Calculated properties

Task: estimate the result of a mean-field microkinetic model on r2SCAN+rVV10//rev-vdW-DF2 (worse than guessing on published processes) for thermal atomic layer deposition of copper on the Cu(111) surface using [Cu(iPr-amd)]2 followed by N2H4 (doses: 10 Pa for 2 s then 100 Pa for 10 s, with 5 s purges, iPr-amd: N,N'-diisopropylacetamidinate) (remark: this model missed its lab check; the precursor already loosens a ligand as it lands; the model has no sink for the precursor's carbon, so any that stays limits growth; unlimited, CVD-like growth from an endless supply of gas).
Answer: net Cu growth per cycle (100 °C) 5.2 atoms/nm² and net Cu growth per cycle (200 °C) 5800 atoms/nm²